SevenNet-l3i5 (machine-learned potential) run on monoclinic Hf2ZrTiO8 [Cm, no. 8], neutral titanium-on-hafnium antisite (site 2 of 2), 36-atom supercell, elemental reference states finished: energy of formation = 1.75 eV
LDA run on hexagonal MoN [P6_3/mmc, no. 194], neutral molybdenum monovacancy (site 2 of 2), Mo-rich environment, 32 atoms per supercell finished: energy of formation = 0.61 eV
LDA run on orthorhombic Nb3WSi8 [Immm, no. 71], neutral niobium monovacancy (site 1 of 2), 36-atom supercell, elemental reference states (remark: doubtful: it includes the strain energy of another functional's geometry) finished: energy of formation = 4.81 eV
r2SCAN run on orthorhombic Ta5NbN6 [Pmm2, no. 25], neutral nitrogen monovacancy (site 3 of 4), 24-atom supercell, elemental reference states finished: energy of formation = 5.16 eV
LDA run on orthorhombic ordered Ge0.25Si0.75 [Pmn2_1, no. 31], neutral germanium monovacancy, Si-rich environment, 32 atoms per supercell finished: energy of formation = 3.66 eV
PBE run on C15 NbCr2 [Fd-3m], neutral Cr-on-Nb antisite, 24-atom cell, Nb-rich finished: energy of formation = 1.14 eV
SevenNet-0 (machine-learned potential) run on orthorhombic LiAl5O8 [Pmna, no. 53], neutral oxygen monovacancy (site 2 of 3), 28-atom supercell, elemental reference states finished: energy of formation = 7.74 eV
PBEsol+D3(BJ) run on tetragonal ordered In0.875Al0.125N [P-42m, no. 111], neutral hydrogen interstitial, 32-atom supercell, elemental reference states (remark: doubtful: it includes the strain energy of another functional's geometry) finished: energy of formation = 0.47 eV